Crystal; Symmetry; Case; Method; Remark; Result
Ti2Ge; I4/mmm; tin-for-germanium substitution, 1 in 10; HSE12s; -; electronic DOS in a window of about ±0.4 eV centered on the Fermi energy 0.791 states/eV per atom
NpSb2; Cmce; (110) surface, 4.3 Å film; r2SCAN; -; "electronic DOS in a window of about ±0.4 eV centered on the Fermi energy 0.356 states/eV per atom; spin polarization ratio near the Fermi energy 77.05 %; maximum local spin moment 3.907 Bohr magnetons"
cubic perovskite BaNbO3; Pm-3m; La substituting for Nb, 1 in 7; r2SCAN; -; electronic DOS in a window of about ±0.4 eV centered on the Fermi energy 0.230 states/eV per atom
Ca3Mg2Al7; C2/m; gallium-for-aluminum substitution (6-fold site), 1 in 21; OFR2; -; electronic DOS in a window of about ±0.4 eV centered on the Fermi energy 0.413 states/eV per atom
Zr3MoAl2N2; P3m1; vanadium-for-zirconium substitution (site 1 of 3), 1 in 12; PBEsol; -; electronic DOS in a window of about ±0.4 eV centered on the Fermi energy 0.464 states/eV per atom
PtPd9Sn2; P4/mmm; bismuth-for-tin substitution, 1 in 4; HSE06; -; electronic DOS in a window of about ±0.4 eV centered on the Fermi energy 0.524 states/eV per atom
Ni3CuS8; R-3; neutral vacant sulfur site (next to 1 Cu, 2 Ni and 1 S), 24-atom cell; mBEEF; -; "electronic DOS in a window of about ±0.4 eV centered on the Fermi energy 0.376 states/eV per atom; spin polarization ratio near the Fermi energy 20.36 %; total magnetic moment per cell 9.23 Bohr magnetons; maximum local spin moment 1.231 Bohr magnetons"
La2CuO4; Cmce; Co substituting for Cu, 1 in 4; r2SCAN; doubtful: the cells may be in different spin or electronic states, so their differences needn't come from the stated change; electronic DOS in a window of about ±0.4 eV centered on the Fermi energy 0.040 states/eV per atom
NbPd5Al; P4/mmm; neutral palladium on the aluminum site, 28-atom cell; r2SCAN; -; electronic DOS in a window of about ±0.4 eV centered on the Fermi energy 0.261 states/eV per atom
NbWCo4; P-3m1; neutral H interstitial, 36-atom cell; PBEsol; -; electronic DOS in a window of about ±0.4 eV centered on the Fermi energy 1.423 states/eV per atom
Ta3Nb4CN6; P3m1; arsenic-for-nitrogen substitution (site 1 of 6), 16.7% As; PBEsol; -; electronic DOS in a window of about ±0.4 eV centered on the Fermi energy 0.296 states/eV per atom
Co2Ni2Si3Ge5; Cm; -; HISS; -; electronic DOS in a window of about ±0.4 eV centered on the Fermi energy 0.174 states/eV per atom
Hf3Se4Te2; P3m1; neutral Te vacancy (site 2 of 2), 36-atom cell; r2SCAN+D3(BJ); -; electronic DOS in a window of about ±0.4 eV centered on the Fermi energy 0.251 states/eV per atom
YWO4; C2/c; neutral vacant tungsten site, 24-atom cell; HSE06; -; electronic DOS in a window of about ±0.4 eV centered on the Fermi energy 0.176 states/eV per atom
Nb3B2; P4/mbm; -; LDA; -; electronic DOS in a window of about ±0.4 eV centered on the Fermi energy 0.320 states/eV per atom
Sc2ZnGa; P4/mmm; -; PBEsol; -; electronic DOS in a window of about ±0.4 eV centered on the Fermi energy 0.653 states/eV per atom
Nb2AlC MAX phase; P63/mmc; Pd substituting for Nb, 1 in 16; TM; -; electronic DOS in a window of about ±0.4 eV centered on the Fermi energy 0.395 states/eV per atom
CaVB4; P6/mmm; manganese-for-vanadium substitution, 1 in 4; r2SCAN; doubtful: the average over energy may be far from the value at the Fermi level itself, and can even change the other way; electronic DOS in a window of about ±0.4 eV centered on the Fermi energy 0.347 states/eV per atom
HfZr2S2Te3Se; Cm; -; HSE06+D3(BJ); -; electronic DOS in a window of about ±0.4 eV centered on the Fermi energy 0.130 states/eV per atom
WMoSn; I4/mmm; -; OFR2; -; electronic DOS in a window of about ±0.4 eV centered on the Fermi energy 0.387 states/eV per atom
D019 Fe3Ga; P63/mmc; Ru substituting for Fe, 1 in 18; r2SCAN; -; "electronic DOS in a window of about ±0.4 eV centered on the Fermi energy 0.587 states/eV per atom; spin polarization ratio near the Fermi energy -42.98 %; total magnetic moment per cell 43.6 Bohr magnetons; maximum local spin moment 2.736 Bohr magnetons"
Ta2Pd; P4/nmm; neutral interstitial boron atom, 24-atom cell; r2SCAN; -; electronic DOS in a window of about ±0.4 eV centered on the Fermi energy 0.712 states/eV per atom
La6GeSe5; C2/m; S substituting for Se (site 3 of 3), 1 in 15; HSE12s; -; electronic DOS in a window of about ±0.4 eV centered on the Fermi energy 0.390 states/eV per atom
Sc4Ag2CuAl; R-3m; neutral Ag-on-Sc antisite (8-fold site), 32-atom cell; HSE12s; -; electronic DOS in a window of about ±0.4 eV centered on the Fermi energy 0.566 states/eV per atom